DFT results

Q: What does DFT-PBEsol give for a neutral Mn-on-Sb antisite (4-fold site) in YbMnSb2 (P4/nmm) (32-atom cell)?
A: The mean radial shift ⟨Δr⟩ of the defect's first neighbours (negative if inward) is -0.406 Å and the displacement d_max of the most displaced host atom is 0.506 Å.

Q: What does hybrid DFT (HSE06) give for Pt5Sn2 (P4/mmm)?
A: The formation energy is -0.53 eV/atom.

Q: What does DFT (r2SCAN) give for tetragonal In2CuMn (P4/mmm)?
A: The magnetic moment is 0.87 μB/atom.

Q: What does SCAN+rVV10 give for the (101) surface of Y8Al (I4/mmm) (8.7 Å film) (remark: doubtful: it includes the strain energy of another functional's geometry)?
A: The surface formation energy is 1.20 J/m^2.

Q: What does optPBE-vdW give for V_Ga[0] (site 5 of 5) in trigonal Ga5InPSb5 (P3m1) (calculated in a cell of 36 atoms) (remark: doubtful)?
A: The total spin moment per cell is 0.438 μ_B and the max. atomic spin moment ms is 0.036 μ_B.

Task: estimate the hybrid DFT (HSE06) result for P_Te (site 2 of 5) in triclinic Hg5MgSeTe5 (P1) (1 in every 15 substituted).
Answer: calculated highest occupied to lowest unoccupied eigenvalue gap 0.000 eV

Q: What does PET-OMat-S (machine-learned potential) give for tetragonal AuNiPt4 (P4/mmm)?
A: The c44 is 63.10 GPa, the νH is 0.383, the longitudinal acoustic velocity (polycrystalline average) is 3.859 km/s, the polycrystalline transverse sound velocity is 1.680 km/s and the θD from the mean sound velocity is 228.1 K.

Q: What does TPSS give for monoclinic strontium tellurate (P2/c)?
A: The calculated energy gap is 2.37 eV.

Q: What does DFT (r2SCAN) give for Sn_Nb in monoclinic NbAlSrO5 (C2/c) (1 in every 4 substituted)?
A: The calculated largest eigenvalue gap in the neighborhood of the Fermi level is 3.836 eV and the calculated highest occupied to lowest unoccupied eigenvalue gap is 0.000 eV.

Task: estimate the hybrid DFT (HSE06) result for monoclinic CuPtTe4 (P2/m).
Answer: electronic DOS in a window of about ±0.4 eV centered on the Fermi energy 0.411 states/eV per atom

Q: What does r2SCAN+rVV10+SOC give for tetragonal PtIrGe4 (I41/amd) (remark: doubtful: it includes the strain energy of another functional's geometry)?
A: The formation energy is -0.26 eV/atom.

Q: What does DFT (r2SCAN) give for the (010) surface of ZrSSe (Pnma) (7.7 Å film)?
A: The conduction band minimum below the vacuum level is 4.57 eV.